First-principles data

We ran r2SCAN+rVV10 on Tl₄PoBr₂ (I-42d, No. 122) and found that its number of 6s electrons per thallium atom in filled states is 1.9, its centroid of the occupied Tl 6s PDOS (E_VBM = 0) is -4.92 eV, its number of 6p electrons per thallium atom in filled states is 1.0, its number of 6p electrons per polonium atom in filled states is 4.3, its centroid of the occupied Po 6p PDOS (E_VBM = 0) is -1.33 eV and its number of 4p electrons per bromine atom in filled states is 5.3.